Calculated properties

[r2SCAN+rVV10] free-standing (011) slab of monoclinic (P21/c) HfO₂ with 8 cation layers, ε_∥ = +1.5% (biaxial), no surface passivation (remark: the same calculation in HSE06 missed its lab check; the k-mesh can miss a band edge): depth of the bulk valence band maximum below the average of the two surface vacuum levels = 6.25 eV
[one-shot HSE06 on r2SCAN+rVV10 orbitals and geometries] free-standing (001) slab of monoclinic (P21/c) Hf₀.₅Zr₀.₅O₂ with 6 cation layers, alternating Hf and Zr planes, 2 O replaced by NH per 27 Å² cell on each surface (remark: this method missed its lab check; sensitive to the arrangement of H; the k-mesh can miss a band edge): ionisation energy from the bulk band edge (face with the higher vacuum level) = 6.96 eV, ionisation potential from the bulk valence band maximum at the lower-vacuum-level face = 6.54 eV
[one-shot HSE06 on r2SCAN+rVV10 orbitals and geometries] a free-standing (101) film of 8 cation layers cut from polar orthorhombic (Pca21) ZrO2, polar axis c, with 3 H2O taken up on each face per 37 Å² cell (remark: this method missed its lab check; it may have no barrier to the lower form; sensitive to the arrangement of H; only metastable; the k-mesh can miss a band edge): ionization energy (IE) from the bulk VBM at the face with positive polarization charge = 5.88 eV, ionisation potential from the bulk valence band maximum at the negatively polarised face = 8.37 eV